DFT results

We ran r2SCAN on Ga4Au2Sr3 in C2/m, no. 12 and found that its elastic stiffness constant C46 is -2.9 GPa.